DFT results

zinc blende gallium(III) arsenide, pair made of As on the Ga site and a missing Ga atom, charge -2, spin 1/2, about Cs symmetry, nucleus: As with 3 Ga at 2.47 to 2.51 Å and 1 As at 2.54 Å, 4.19 Å from the atom with the most spin, mean of 2 alike by r²SCAN on HSE06 geometries (remark: the isotropic part lacks core polarization; in a test radical the isotropic part was over 25% off the all-electron value) → isotropic ⁷⁵As hyperfine coupling a 176 MHz, axial ⁷⁵As hyperfine coupling b (A∥ = a + 2b) 47.8 MHz